Task: estimate the PBEsol result for aluminum incorporated on the silicon sublattice (Al$_\text{Si}$) in LaAuZn$_{2}$Si in C2, #5 (1 in 5).
Answer: energy of substitution 0.47 eV

Q: What does HSE06 give for the (110) facet of LaZrPd$_{2}$ in P4/mmm, #123 (9.5 Å film) (remark: doubtful: it includes the strain energy of another functional's geometry)?
A: The surface formation energy is 0.98 J/m2.